| Compound | Case | Functional | Remark | Result |
|---|---|---|---|---|
| Pca2₁ Hf0.5Zr0.5O2 with Ge on 3.12% and Ce on 3.12% of the cation sites | zero external stress, one Hf15Zr15GeCeO64 SQS supercell, one domain, index 1 for the long axis and 3 for the polar axis, pointing along P relative to fluorite | PBEsol | not checked against measurements | stiffness coefficient C44 81 GPa; stiffness coefficient C55 79 GPa; stiffness coefficient C66 116 GPa |
| reaction Co(Me-amd)2* → Co(CH3NC(CH3)NCH2)(Me-amd)* + H* on Co/Si-terminated CoSi(100) precovered with 20.5 Co per nm² | 1.56 nm² cell, Me-amd: N,N'-dimethylacetamidinate | rev-vdW-DF2 | this method missed its lab check on clean surfaces' barriers; the clean surface was searched harder than the layer; it binds differently on the clean surface | ΔΔE_TS (covered − clean, each vs. gas phase) -0.49 eV |
| Al_2 adsorbed on TMS-functionalized α-cristobalite SiO2(101) (2.4 O-TMS and 2.4 OH groups per nm²) | no chemical reaction with the support | r²SCAN+rVV10 | this method missed its lab check; may include a change of the surface itself; an atom lies within the surface; the flat form isn't level | energy difference between heaped or upright and flat-lying structures (former minus latter) -0.20 eV |
| In-Ga-Zn oxide (amorphous, 3:1:1 metal atomic ratio) | O atom (bonded to 1 In, 2 Ga and 1 Zn at 1.92 to 2.20 Å), undefected host, quenched structure no. 7 | LAK on r²SCAN geometries | such values missed their lab check; a learned potential made the glass | ¹⁷O C_Q 3.42 MHz |
| In-Ga-Zn oxide (amorphous, 2:1:3 metal atomic ratio) | O atom (bonded to 1 In, 1 Ga and 2 Zn; 2.90 Å from the defect) at an O vacancy holding one H (charge -1; as H on metal; the missing O was bonded to 3 In and 1 Zn; nearest metals In at 2.0 Å, Zn at 2.4 Å, In at 2.4 Å, In at 2.5 Å and Zn at 2.9 Å) | LAK on r²SCAN geometries | such values missed their lab check; a learned potential made the glass; metals trap two of the electrons, and in HSE06 such forms are almost never as stable as charge +1; includes a lasting rearrangement of the glass | ¹⁷O C_Q -1.86 MHz |
| the gas-phase protolysis Cu(P(CH3)3)Cp + HCl → Cu(P(CH3)3)Cl + CpH | - | ωB97M-V//ωB97X-D3(BJ) | - | Eckart tunnelling correction κ for the highest-energy TS at 100 °C 1; Eckart tunnelling correction κ for the highest-energy TS at 200 °C 1; Eckart tunnelling correction κ for the highest-energy TS at 300 °C 1; Eckart tunnelling correction κ for the highest-energy TS at 400 °C 1 |
| polar orthorhombic (Pca21) HfO2 with La on 6.25% of the cation sites and Ta on 6.25% of the cation sites | (001) film at +2% biaxial strain, one quasi-random Hf28La2Ta2O64 cell, uniform polarization reversal with oxygen crossing the cation planes, through Pbcm | r²SCAN+rVV10 | not checked against measurements | energy barrier to polarisation reversal, ΔE_b 164.9 meV per formula unit; energy of the polarization-reversed state with respect to the starting state, for a fixed dopant arrangement 0.1 meV per formula unit; spontaneous polarisation along c, taken as half the switched charge 72.1 μC cm⁻² |
| hcp Ru (21-31) twin boundary, Cl segregant | Ru substitutional site, 0.8 Å off the boundary plane, 1 solute/0.93 nm² | r2SCAN | this method missed its lab check | dopant or impurity segregation energy, bulk Ru substitutional site as zero (negative if trapped) -1.57 eV |
| hydroxylated monoclinic ZrO2(-111) surface (4.5 bridging OH/nm²) | C atom (bonded to 3 H and S) of intact adsorbed MeSH, coverage = 0.75/nm2 | HSE06 ΔSCF on r²SCAN+rVV10 geometries | its lab check passed, but had no case like this; at best metastable, as a reacted form is lower | binding energy E_b of the carbon 1s level with respect to the vacuum level of the surface without adsorbates (calibrated to one measured line) 290.59 eV |
| amorphous In-Ga-Zn oxide (In:Ga:Zn = 1:3:6) | O atom (neighbours Ga at 1.84 Å (which has 4 O), Zn at 1.87 Å (4 O), Ga at 1.93 Å (3 O); 2.63 Å from the defect) at an O vacancy holding one H (charge -1; as H on metal; the missing O was bonded to 2 Ga and 2 Zn; nearest metals Zn at 1.8 Å, Zn at 2.2 Å, Ga at 2.7 Å, Ga at 3.1 Å and Ga at 3.4 Å) | r2SCAN | such values missed their lab check; a learned potential made the glass; it may ionize in a larger cell; metals trap two of the electrons, and in HSE06 such forms are almost never as stable as charge +1 | ¹⁷O C_Q 4.13 MHz; EFG asymmetry parameter η 0.60 |
| a-In-Ga-O (cation ratio In:Ga = 3:1) | In atom (with a share of the trapped electrons; neighbours O at 2.11, 2.17 and 2.19 Å; nearest metal In at 2.80 Å; 3.25 Å from the defect) at interstitial H (charge -1; as a hydroxyl; nearest metals In at 2.6 Å, In at 2.6 Å, In at 3.0 Å, In at 3.0 Å and Ga at 3.2 Å) | r2SCAN | such values missed their lab check, which had only other elements; a learned potential made the glass; it may ionize in a larger cell; metals trap two of the electrons, and in HSE06 such forms are almost never as stable as charge +1; includes a lasting rearrangement of the glass | C_Q (e²qQ/h) of ¹¹⁵In -322 MHz; EFG asymmetry parameter η 0.23 |
| amorphous In-Ga oxide (In:Ga = 2:1) | In atom (bonded to 7 O; to 6 O without the defect; 2.94 Å from the defect) at interstitial H (charge -1; as a hydroxyl; nearest metals In at 2.6 Å, In at 2.6 Å, Ga at 2.8 Å, Ga at 2.9 Å and In at 2.9 Å) | HSE06 on r²SCAN geometries | such values missed their lab check, which had only other elements; a learned potential made the glass; it may ionize in a larger cell; metals trap two of the electrons, and in HSE06 such forms are almost never as stable as charge +1; includes a lasting rearrangement of the glass | C_Q (e²qQ/h) of ¹¹⁵In -160 MHz |
| In-Ga-Zn oxide (amorphous, 1:4:1 metal atomic ratio) | O atom (bonded to 1 In and 2 Ga at 1.80 to 2.16 Å), undefected host, quenched structure no. 8 | LAK on r²SCAN geometries | such values missed their lab check; a learned potential made the glass | ¹⁷O C_Q 5.18 MHz |
| protonolysis reaction Sn(CH3)(OH)3(g) + H2O(g) → Sn(OH)4(g) + CH4(g) | - | ωB97X-D3(BJ) | - | bond length r(Sn–C) (reactant 1, reacting bond) 2.10 Å; MBO(Sn–C) for the reacting bond in the first reactant 1.10; net charge on the Sn atom in reactant 1 by Hirshfeld partitioning 0.74 e; internuclear distance of the reacting H–O bond in the second reactant 0.96 Å; Mayer bond index for the H-O bond that reacts in the second reactant 1.00 |
| Nb_3 supported on Si(100)(2×1)-H, two H per dimer (one on each dimer atom) | lowest-energy motif found, surface reactions not excluded | rev-vdW-DF2 | the same calculation in r2SCAN+rVV10 missed its lab check; an atom lies within the surface; includes the cost of raising sunken adatoms to the surface; it reacts with the surface, and a lower structure may well be missing | per-atom dissociation energy of the supported cluster into isolated adatoms 1.24 eV |
| F diffusion within the Σ5 symmetric tilt grain boundary with (310) boundary plane and [001] tilt axis in fcc Rh | - | PBEsol | the same calculation in r2SCAN missed its lab check | diffusion activation energy along [001], including any defect formation 1.61 eV; diffusion activation energy along [1-30], including any defect formation 1.05 eV; activation energy in the easiest direction minus the bulk value -1.42 eV; segregation-corrected activation energy difference, Q_gb + E_seg − Q_bulk (easiest direction) -2.98 eV |